DFT results

PBEsol predicts that the neutral Sc vacancy (site 3 of 3) in Sc5GaN6 (P-6m2, #187) (36-atom cell, μi = μi(pure element)) has a formation energy of 10.18 eV.
HSE06@PBE gives the (110) surface of zinc-blende GaAs (F-43m) (10.2 Å film) a theoretical band gap of 1.40 eV. As measured, bulk GaAs (sphalerite, F-43m) has a band gap of 1.43 eV (at Γ).
PBE gives a (11-20) thin film of ZrHf (ca. 10 Å thick, outermost hafnium exchanged for aluminum) a work function of 3.56 eV.
SevenNet-l3i5 (machine-learned potential) gives the orthorhombic WP(0 0 1) surface (9.4 Å slab) a surface energy of 1.72 J/m2.
r²SCAN predicts that AlGaIn2O6 (P-6m2, #187) (remark: doubtful: it includes the strain energy of another functional's geometry) has a formation energy of -2.24 eV/atom.
PBEsol predicts that an In dopant on an Ag site in Al3CuAg (P3m1, #156) (site fraction 1/6) has a density of states within about 0.4 eV of the Fermi level of 0.318 states/eV per atom.
PBE predicts that SnTiSrBaO6 (Pmmm, #47) has a mean distance from Sr to its 12 nearest neighbours of 2.858 Å.
rev-vdW-DF2 predicts that a sheet of CdTeMoO6 (P-421m) (1 layer) has an ionization energy of 8.24 eV.
MACE-MPA-0 (machine-learned potential) predicts that a 2D sheet of Ta2PdS3Se3 has a formation energy of -0.79 eV/atom.
LAK predicts that tetragonal AlPt3 (P4/mbm, #127) has a density of states within about 0.4 eV of the Fermi level of 0.494 states/eV per atom.
HSE06@PBE gives the ZrHfO4(1 0 0) surface (P2_1, #4) (15.1 Å slab) a theoretical band gap of 5.27 eV.
PBE predicts that Si9C8N (R3m, #160) (widely separated impurity pair) has a theoretical widest gap near the Fermi level of 2.378 eV and a theoretical gap between filled and empty levels of 0.000 eV.
PET-OMat-S (machine-learned potential) predicts that the (10-10) surface of NiCdSn2 (P-3m1) (7.3 Å film) has a surface energy of 0.63 J/m2.
BLYP predicts that a neutral native Bi interstitial in Ge2BiSbTe5 (P1, #1) (36-atom cell, μi = μi(pure element)) (remark: doubtful: it includes the strain energy of another functional's geometry) has a formation energy of 1.60 eV.
r²SCAN+rVV10 predicts that a sheet of H2NiO2 (P-3m1) (3 layers) has an ionization energy of 2.90 eV.
PBEsol predicts that neutral Si on the Co site in CoLaSi (P4/nmm, #129) (24-atom supercell) has a density of states within about 0.4 eV of the Fermi level of 0.730 states/eV per atom, a spin polarisation near the Fermi level of 12.10 % and a largest spin moment on one atom of 0.447 μB.
PBEsol gives NbTiGe2Si2 (C2, #5) a lattice constant a of 4.882 Å, a lattice constant b of 8.416 Å, a lattice constant c of 4.982 Å, a density of 6.359 g/cm³, a mean distance to the nearest neighbour of 2.578 Å and a β of the conventional cell of 119.2 °.
PBE+D3(BJ) gives a 2D sheet of MoWS2Se2 (Cm, #8) (3 monolayers) a mean distance to the nearest neighbour of 2.443 Å, a height between the outermost atoms of 15.93 Å and a mean spacing of the layers of 6.235 Å.
HSE06@PBE gives a 2D sheet of GaSe an ionization energy of 6.15 eV.
HSE06 predicts that a 2D sheet of W2MoS6 has an electron affinity of 4.04 eV.
revPBE+D3(BJ) gives a 2D sheet of Sn2NBr (Pmn2_1, #31) (2 monolayers) an ionization energy of 5.42 eV.
PBEsol gives the GeSi2(0 1 0) surface (C2/m, #12) (d_slab = 7.8 Å, hydrogen termination) a distance between the film's outermost nuclei other than H of 5.831 Å and a shortest distance between two atoms other than H of 2.342 Å.
r²SCAN gives Ti2NbHfO8 (Pmmm, #47) a lattice constant a of 3.050 Å, a lattice constant b of 6.651 Å and a lattice constant c of 6.681 Å.
r²SCAN+D3(BJ) gives a P dopant on a Se site (next to 1 Pt and 2 Ti) in PtTiSe2Te2 (Pm, #6) (site fraction 1/8) a density of states within about 0.4 eV of the Fermi level of 0.228 states/eV per atom.